Simulation summary

1. wurtzite AlP (P6<sub>3</sub>mc), carriers: electrons: PBEsol, with HSE06's band energies relative contribution of acoustic phonons to the resistivity for conduction electrons, to the nearest 5 per cent 40 %, m*<sub>DOS</sub> (electrons, HSE06 bands) 1.05 mₑ, electron valley factor 5.8
2. rutile GeO<sub>2</sub>, carriers: electrons: PBEsol, with HSE06's band energies relative contribution of acoustic phonons to the resistivity for conduction electrons, to the nearest 5 per cent 5 %, m*<sub>DOS</sub> (electrons, HSE06 bands) 0.28 mₑ
3. NaPrCd<sub>2</sub>S<sub>4</sub> (P-3m1), carriers: electrons: PBEsol, with HSE06's band energies relative contribution of acoustic phonons to the resistivity for conduction electrons, to the nearest 5 per cent 0.00 %, m*<sub>DOS</sub> (electrons, HSE06 bands) 0.22 mₑ
4. delafossite CuInO<sub>2</sub>, carriers: electrons: PBEsol, with HSE06's band energies relative contribution of acoustic phonons to the resistivity for conduction electrons, to the nearest 5 per cent 0.00 %, m*<sub>DOS</sub> (electrons, HSE06 bands) 0.46 mₑ
5. KSnSb (P63mc), carriers: electrons: PBEsol, with HSE06's band energies relative contribution of acoustic phonons to the resistivity for conduction electrons, to the nearest 5 per cent 20 %, m*<sub>DOS</sub> (electrons, HSE06 bands) 0.84 mₑ
6. rutile SnO<sub>2</sub>: PBEsol, with HSE06's band energies relative contribution of acoustic phonons to the resistivity for conduction electrons, to the nearest 5 per cent 0.00 %, electron transport relaxation time τ<sub>e</sub> 52 fs, mobility of electrons along the most favourable axis, calculated with full matrix elements 490 cm²/(V s), thermopower magnitude at an electron density of 10¹⁸ cm⁻³ from the same model 260 uV/K, m*<sub>DOS</sub> (electrons, HSE06 bands) 0.23 mₑ, electron mobility perpendicular to the c axis in a tetragonal, trigonal or hexagonal crystal 340 cm²/(V s)
7. PdO<sub>2</sub> (P-3m1), carriers: electrons: PBEsol, with HSE06's band energies relative contribution of acoustic phonons to the resistivity for conduction electrons, to the nearest 5 per cent 45 %, m*<sub>DOS</sub> (electrons, HSE06 bands) 3.16 mₑ